DFT results

1. Ag2CdGeS2Se2 [C2, #5]: DFT-PBEsol highest Gamma-point phonon wavenumber of the calculated cell 353.2 cm-1, mixing enthalpy with respect to I-42m Ag2CdGeS4 and I-42m Ag2CdGeSe4 0.859 meV atom⁻¹